Calculated properties

We ran HISS on interstitial C near the interface of nitrided SiO2 on the polar faces of 4H-SiC (0.6 Å into the amorphous SiO2 from interface 2, the C face, (000-1), of 4H-SiC against nitrided SiO2, bonded to 2 C at charge +2, bonded to 1 C + 3 Si at charge -2) (remark: one site in one model; one charge is only metastable; includes a wider rearrangement of the stack; its rebonding leaves an atom further out short of a bond; the defect moves or rebonds away from this site; not converged with the cell's size; its depth differs with its charge; the same calculation in HSE06 missed its lab check) and found that its (0/-1) charge transition level above the VBM of 4H-SiC is 4.37 eV.